DFT results

| compound | symmetry | functional | mean atomic volume [A^3/atom] |
|---|---|---|---|
| InGa₂Se₃ | Cmcm, #63 | r²SCAN+rVV10 | 26.2 |